DFT results

formula  symmetry  functional  d_min(Cd–first shell) [angstrom]  longest Cd–X distance (X = first-shell neighbor) [angstrom]
Sn₃Cd₂O₈  C2/m, monoclinic  r2SCAN  2.198  2.378